PET-OMat-S (machine-learned potential) gives the (110) facet of tetragonal ordered Hf0.5Ti0.5N (space group P4/mmm) (8.8 Å thick film) a γ_surf of 1.08 J/m².

PBE predicts that an isolated sheet of rhombohedral PbBrI (space group R3m) (1 ML) (remark: doubtful) has an ionization potential (IP) of 6.55 eV.

SevenNet-0 (machine-learned potential) predicts that the (001) facet of rock-salt indium monotelluride (18.9 Å thick film) has a γ_surf of 0.09 J/m².

PBE predicts that a sheet of ZnAl2P2I2 has a unit-cell edge length a of 7.786 Å, a unit cell dimension b of 8.229 Å, a mean nearest-neighbour (NN) spacing of 2.422 Å, a distance between the outermost atomic planes of 3.340 Å and a mean Al–neighbor distance (2 nearest neighbors) of 2.345 Å.

MACE-MPA-0 (machine-learned potential) gives HfSiN2O (space group Cm) a bulk modulus B0 of 96 GPa.

HSE06 predicts that a neutral tellurium vacancy (V_Te) (site 1 of 6) in a sheet of Bi3SbTe6 (20-atom simulation cell) has a calculated largest energy gap near the Fermi level of 0.830 eV and a calculated E_LUMO − E_HOMO of 0.830 eV.

rev-vdW-DF2 gives the (001) surface of alpha-MgH2 (space group P42/mnm) (9.0 Å film) a CBM depth below vacuum of 2.21 eV.

PBE+D3(BJ) predicts that orthorhombic stannous oxide (space group Pmn2_1) has a calculated density of 6.004 g/cc, a mean nearest-neighbour (NN) spacing of 2.153 Å and a mean interlayer distance of 5.728 Å. Experiment gives SnO (tetragonal, P4/nmm) a density of 6.446 g/cm³.

PBEsol gives a phosphorus-for-sulfur substitution (P_S) in a sheet of Pt3SSe5 (1 of 4 replaced) a substitution energy of 0.91 eV.

r2SCAN+D4 gives a neutral gallium antisite on the arsenic site (Ga_As) in tetragonal ordered GaP0.5Sb0.25As0.25 (space group I-4) (relative to the pure elements, supercell of 40 atoms) an E_form of 2.23 eV.

r2SCAN+D3(BJ) gives Na3BSe3 (space group C2/c) a calculated E_gap of 2.41 eV.

PBEsol predicts that monoclinic SnHfGe2O8 (space group P2/m) has a harmonic mean of the directional hole effective masses of 1.472 m₀ and a mixing energy relative to HfSn3O8 and HfGe3O8 in the P2/m structure of 25.04 meV/atom.